Computed values

We ran r2SCAN on r2SCAN+rVV10 geometries on the reaction Si-F + H2 → Si-H + HF of one molecule with one Si-F bond in fluorinated silica glass (SiOF) at 7 at.% F (simulated as Si₃₆F₈O₆₈) (for one typical Si–F bond of length 1.59 Å, with Si bound to 1 F and 3 O and the departing F bound to 1 Si) (remark: not checked against measurements; the glass is a bond-switching model) and found that its energy of the molecule beside the bond before it reacts (relative to the free gas and the empty glass) is -0.01 eV.
When the reaction Si-H + NH3 → Si-NH2 + H2 of one molecule with one Si-H bond in hydrogenated silicon nitride glass (SiN:H, H atomic fraction 20%) represented by Si₄₄N₆₂H₂₆ (one 1.48 Å bond sampled as typical, leaving H initially bonded to 1 Si, attacked Si lying 1.48 Å from its H neighbour and 1.73, 1.74 and 1.81 Å from its three N neighbours) is calculated with r2SCAN on r2SCAN+rVV10 geometries (remark: not checked against measurements; the glass is a bond-switching model; includes a lasting rearrangement of the glass), the energy of the molecule beside the bond before it reacts (relative to the free gas and the empty glass) is 0.04 eV.
We ran r2SCAN+rVV10 on the reaction Ti-O + H2 → Ti-H + H-O of one molecule with one Ti-O bond in amorphous TiO2 (at one 1.92 Å bond picked as typical, with the attacked Ti bonded to 6 O, and the leaving O to 3 Ti at angles of 97° and 155° to the bond) (remark: not checked against measurements; a learned potential made the glass; other bonds change too; the search is unsure in glasses with a metal) and found that its energy of the molecule beside the bond before it reacts (relative to the free gas and the empty glass) is 0.68 eV.
We ran PBE0-D3(BJ) on r2SCAN+rVV10 geometries on the reaction Si-N + H2O → Si-OH + H-N of one molecule with one Si-N bond in amorphous SiBCN with 8% H (modelled as Si28B24N54C8H10) (at one 1.72 Å bond picked as typical, with the attacked Si bonded to 3 N and 1 C, and the leaving N to 1 B and 2 Si at angles of 108° and 117° to the bond) (remark: not checked against measurements; the glass is a bond-switching model; other bonds change too; this glass's gap and easiest reactions may be those of defects) and found that its energy of the molecule beside the bond before it reacts (relative to the free gas and the empty glass) is 1.71 eV.
We ran r2SCAN on r2SCAN+rVV10 geometries on the reaction Si-N + NH3 → Si-NH2 + H-N of one molecule with one Si-N bond in SiOCN glass (H atomic fraction 11%, model stoichiometry Si₄₀O₄₀N₁₈C₁₀H₁₄) (at one 1.75 Å bond picked for a low transition state and for a low product, with the attacked Si bonded to 2 O and 2 N, and the leaving N to 3 Si at angles of 125° and 126° to the bond) (remark: not checked against measurements; the glass is a bond-switching model) and found that its energy of the molecule beside the bond before it reacts (relative to the free gas and the empty glass) is -0.44 eV.
When the reaction Si-CH3 + CH3OH → Si-OCH3 + CH4 of one molecule with one Si-CH3 bond in hydrogenated a-SiCN containing 39 atom % H (Si₃₆N₂₂C₂₈H₅₄ supercell) (at a typical Si–C linkage of 1.87 Å, target Si bonded to 1 N and 3 C, leaving C to 3 H and 1 Si, with Si–C–X angles of 111°, 111° and 112°) is calculated with r2SCAN+rVV10 (remark: not checked against measurements; the glass is a bond-switching model), the energy of the molecule beside the bond before it reacts (relative to the free gas and the empty glass) is -0.62 eV.
When the reaction Si-O + H2O → Si-OH + H-O of one molecule with one Si-O bond in amorphous Si2N2O (at one 1.63 Å bond picked for a low transition state, with the attacked Si bonded to 3 O and 1 N, and the leaving O to 2 Si at an angle of 120° to the bond) is calculated with rev-vdW-DF2 on r2SCAN+rVV10 geometries (remark: not checked against measurements; a learned potential made the glass), the energy of the molecule beside the bond before it reacts (relative to the free gas and the empty glass) is -0.60 eV.
We ran rev-vdW-DF2 on r2SCAN+rVV10 geometries on the reaction Zr-O + H2O → Zr-OH + H-O of one molecule with one Zr-O bond in ZrO₂ in non-crystalline form (attack on Zr bonded to 7 O, cleaving one typical 2.02 Å bond to O that links 3 Zr, at 107° and 145° to that bond) (remark: not checked against measurements; a learned potential made the glass; other bonds change too; the search is unsure in glasses with a metal) and found that its energy of the molecule beside the bond before it reacts (relative to the free gas and the empty glass) is 0.70 eV.
When the reaction Si-O + HF → Si-F + H-O of one molecule with one Si-O bond in phosphosilicate glass with one P to eight Si (modelled as Si32P4O74) (at one 1.63 Å bond picked for a low transition state, with the attacked Si bonded to 4 O, and the leaving O to 2 Si at an angle of 127° to the bond) is calculated with r2SCAN+rVV10 (remark: not checked against measurements; the glass is a bond-switching model), the energy of the molecule beside the bond before it reacts (relative to the free gas and the empty glass) is -0.46 eV.
We ran rev-vdW-DF2 on r2SCAN+rVV10 geometries on the reaction Si-CH3 + HF → Si-F + CH4 of one molecule with one Si-CH3 bond in porous organosilicate glass (SiCOH) with two methyl groups to three Si (modelled as Si27C18O45H54) (at one 1.84 Å bond picked for a low transition state, with the attacked Si bonded to O at 1.62, O at 1.62, O at 1.63 and C at 1.84 Å, and the leaving C to H at 1.09, H at 1.09, H at 1.10 and Si at 1.84 Å at angles of 110°, 111° and 111° to the bond) (remark: not checked against measurements; the glass is a bond-switching model) and found that its energy of the molecule beside the bond before it reacts (relative to the free gas and the empty glass) is -0.44 eV.
When the reaction Mg-O + HF → Mg-F + H-O of one molecule with one Mg-O bond in amorphous MgSiO3 (at one 2.02 Å bond picked for a low product, with the attacked Mg bonded to 5 O, and the leaving O to 1 Si and 2 Mg at angles of 91° and 137° to the bond) is calculated with rev-vdW-DF2 on r2SCAN+rVV10 geometries (remark: not checked against measurements; a learned potential made the glass; other bonds change too; the search is unsure in glasses with a metal; counted from a lower form of the glass), the energy of the molecule beside the bond before it reacts (relative to the free gas and the empty glass) is -0.97 eV.
We ran PBE0-D3(BJ) on r2SCAN+rVV10 geometries on the reaction B-O + NH3 → B-NH2 + H-O of one molecule with one B-O bond in borophosphosilicate glass with a 3:2:14 molar ratio of boron to phosphorus to silicon (model composition Si₂₈B₆P₄O₇₅) (one typical site, d(B–O) = 1.35 Å, ∠B–O–Si = 149°, attacked B coordination 3 O, leaving O coordination 1 B + 1 Si) (remark: not checked against measurements; the glass is a bond-switching model; other bonds change too) and found that its energy of the molecule beside the bond before it reacts (relative to the free gas and the empty glass) is -0.76 eV.